SrRuIrAs2 (space group I-4m2) by DFT (r2SCAN) => shear modulus 36.5 GPa, elastic modulus 96.7 GPa, lateral contraction ratio ν 0.33, mass density 8.73 g/cm³, bulk modulus under hydrostatic loading 86.2 GPa, universal elastic anisotropy index 3.7
intermetallic Ca$_3$Ag$_8$Au (space group R3m) by DFT (r2SCAN) => unscreened plasma frequency 4.22 eV, root mean square (RMS) electron velocity on the Fermi surface 5.78 ×10⁵ m/s, ρ$_{0λ}$ product 17.6 ×10⁻¹⁶ Ω m², minimum plasma frequency 3.98 eV, maximum plasma energy ħω_p 4.66 eV, product of bulk resistivity and mean free path (ρ$_{0λ}$) along the optimal axis 15.7 ×10⁻¹⁶ Ω m²